Calculated properties

r²SCAN+rVV10 predicts that Fm-3m Na2S(110) on Fm-3m Na2Se(110), fit 3 has a work of separation W_sep of 0.948 J m⁻², a minimum atom–atom distance between film and substrate of 2.82 angstrom and an interface dipole of -0.121 eV. r²SCAN+rVV10 gives an YGa₂ (0001)/TiO₂ (101) [I4₁/amd] stack (remark: this method failed a lab check: work of separation) a work of separation W_sep of 2.57 J m⁻². r²SCAN+rVV10 gives an InP (110)/BiInO₃ (010) stack a work of separation W_sep of 1.34 J m⁻², a minimum atom–atom distance between film and substrate of 2.15 angstrom and an interface dipole of 0.248 eV. r²SCAN+rVV10 predicts that Fm-3m NaBr(100) on P-421m BaS3(001), fit 2 has a work of separation W_sep of 0.174 J m⁻², a minimum atom–atom distance between film and substrate of 3.05 angstrom and an interface dipole of -0.222 eV. r²SCAN+rVV10 gives a Pt (111)/TiSi (001) stack a work of separation W_sep of 4.89 J m⁻², a minimum atom–atom distance between film and substrate of 2.24 angstrom and a V_CPD of 1.87 eV. r²SCAN+rVV10 gives a LaSe (100)/ThP (100) stack, fit 2 a work of separation W_sep of 0.933 J m⁻², a minimum atom–atom distance between film and substrate of 3.07 angstrom and a V_CPD of -0.655 eV. r²SCAN+rVV10 predicts that a TiO₂ (101) [I4₁/amd]/BaSb₂O₆ (101̄1) stack has a work of separation W_sep of 1.72 J m⁻², a minimum atom–atom distance between film and substrate of 1.93 angstrom and an interface dipole of 0.802 eV. r²SCAN+rVV10 gives a hexagonal C (0001)/AlN (101̄0) stack (remark: this method failed a lab check: work of separation) a work of separation W_sep of 0.408 J m⁻².